Simulation summary

Ca₄LaIr (I4/m, No. 87) | DFT-PBEsol | B_0: 24 GPa
SnGe₂O₆ (Pbcn, No. 60) | DFT-r2SCAN | B_0: 237 GPa